Calculated properties

r²SCAN-D4/SMD//B3LYP-D4 predicts that the aqueous cleavage of the Ge-O bond of Ge(OH)3-OH by H2O2 (keeping its O-O bond) (with 3 extra explicit water molecules and 1 M etchant, via an associative route) (remark: this method missed its lab check) has a G(reactant complex) − G(separated reactants) at 25 °C of 11.6 kJ mol⁻¹, a free energy of TS1 with respect to the isolated reactants at 25 °C (Ge–O formation with 2 H transfers) of 43.9 kJ mol⁻¹, a free-energy difference at 25 °C (first intermediate, an adduct, minus separated reactants) of 34.8 kJ mol⁻¹, a Gibbs free energy of the second intermediate (adduct) relative to the separated reactants at 25 °C of 26.7 kJ mol⁻¹, a ΔG‡ for Ge-O bond cleavage via TS3 measured from the separated reactants at 25 °C of 38.7 kJ mol⁻¹ and a Gibbs free energy of the product complex relative to the separated reactants at 25 °C of 21.7 kJ mol⁻¹. PBE0-D3(BJ)/SMD//B3LYP-D4 predicts that HF2⁻-induced splitting of GeH3-SiH3 (SiGe model cluster) at its Ge–Si bond under aqueous conditions (microsolvated by 3 additional H2O, c(etchant) = 1 mol/L, direct path without an adduct) (remark: this method missed its lab check) has a G(reactant complex) − G(separated reactants) at 25 °C of 27.2 kJ mol⁻¹, a free-energy barrier from the separated reactants for Ge–F bond formation and Ge–Si bond cleavage with hydrogen transfer at 25 °C of 164.2 kJ mol⁻¹ and a Gibbs free energy of the product complex relative to the separated reactants at 25 °C of 34.7 kJ mol⁻¹.